DFT results

tetragonal Ga2PoS4 (I4/m, #87) by r²SCAN => electron effective mass m* 0.44 mₑ